According to r²SCAN+rVV10, the 180° DW on (010) in o-Hf0.5Zr0.5O2 (Pca21) (with the tetragonal pattern reversed and the polar layers in register, which is locally Pbca, cations ordered in planes that alternate along a) (remark: not checked against measurements) has a domain wall energy per unit area of -30.5 mJ/m², a domain-wall migration barrier for a one-step shift of the whole wall, with O staying in its cation tetrahedron of 562.1 mJ/m², an E_crit for rigid DW motion (0 K, O remaining in its cation tetrahedron) of 37 MV/cm, a difference in polarization between the two sides of the wall, O staying in its cation tetrahedron of 108.0 μC/cm2 and an expansion normal to the domain wall of -3 pm.
At the r2SCAN level, the 180° domain wall on (100) in polar orthorhombic (Pca21) ZrO2 (with the tetragonal pattern kept and the polar layers shifted by half a cell, strained across the polar axis by 0% along a and -3% along b) (remark: not checked against measurements) shows a domain wall energy per unit area of 439.8 mJ/m², a domain-wall migration barrier for a one-step shift of the whole wall, with O staying in its cation tetrahedron of 10.2 mJ/m² and a difference in polarization between the two sides of the wall, O staying in its cation tetrahedron of 116.6 μC/cm2.
At the r²SCAN+rVV10 level, the 180° domain boundary on (31-40) in wurtzite AlN (array of kinks spaced 3.5 cells apart on an IDB*, wall moves as the kinks move, +4% equibiaxial strain in the (0001) plane) (remark: not checked against measurements) shows a domain wall energy per unit area of 230.7 mJ/m², a domain-wall migration barrier per unit area of 94.4 mJ/m², an electric field at which the barrier to whole-wall motion vanishes at 0 K of 20 MV/cm and a polarization difference across the domain wall of 232.2 μC/cm2.
According to r2SCAN, the 180° DW on (100) in o-HfO2 (Pca21) (with the tetragonal pattern reversed and the polar layers in register, strained across the polar axis by +3% along a and 0% along b) (remark: not checked against measurements) has a domain wall energy per unit area of 359.8 mJ/m², a wall-migration energy barrier for a single step of the entire wall, with O moving across the cation plane of 27.5 mJ/m² and a wall polarization change ΔP, with oxygen crossing the cation layer of 148.5 μC/cm2.
At the r2SCAN level, the 180° domain wall on the (100) plane in tetragonal PbTiO3 (in-plane strain η_1 = η_2 = -1% (Voigt), polar axis along 3) (remark: not checked against measurements; the cell's two walls may interact) shows a domain wall energy per unit area of 332 mJ/m².